DFT results

At the r²SCAN level, Na2Ag2F9 (space group Cm) (remark: the magnetic order is undecided) shows a net magnetic moment of 0.08 μB/atom.
According to r²SCAN, Na2O3Pb (space group C2/c) has a net magnetic moment of 0.00 μB/atom.
According to r²SCAN, CoGdGe3 (space group I4mm) has a net magnetic moment of 0.00 μB/atom.
According to r²SCAN, O25P6Si5 (space group R-3) has a net magnetic moment of 0.00 μB/atom.
At the r²SCAN level, SrReO3 (space group Pnma) shows a net magnetic moment of 0.00 μB/atom.
At the r²SCAN level, O6Ru2Sr (space group P-31m) shows a net magnetic moment of 0.00 μB/atom.
At the r²SCAN level, GdN4NbTi (space group Amm2) shows a net magnetic moment of 0.00 μB/atom.
At the GGA-PBE level, Ba2Cl6V (space group Fm-3m) shows a net magnetic moment of 0.00 μB/atom.
At the r²SCAN+rVV10 level, AgHgPd2Te2 (space group P4mm) shows a net magnetic moment of 0.00 μB/atom.
At the r²SCAN+rVV10 level, LaMg3Sb3 (space group R-3) shows a net magnetic moment of 0.00 μB/atom.
According to GGA-PBE, BiLa2Pt4 (space group P4/mmm) has a net magnetic moment of 0.00 μB/atom.
According to HSE, AgCs2Sb (space group Cmcm) has a net magnetic moment of 0.00 μB/atom.
At the r²SCAN level, Ca2CuMnSi2 (space group Pccm) shows a net magnetic moment of 0.00 μB/atom.
At the r²SCAN level, As6Mn2Ni4Sr3 (space group I4/mmm) shows a net magnetic moment of 0.00 μB/atom.
At the r²SCAN level, BiF5Tl2 (space group Cmcm) shows a net magnetic moment of 0.00 μB/atom.
According to r²SCAN+U, Br3CsMn (space group P63/mmc) has a net magnetic moment of 0.00 μB/atom.